First-principles data

When Ba2CaSeO6 [No. 225] is calculated with DFT (r2SCAN), the calculated direct band gap is 3.07 eV. We ran vdW-DF3-opt2 on BiInS [No. 12] and found that its net magnetic moment μ is 0.00 μ_B/atom.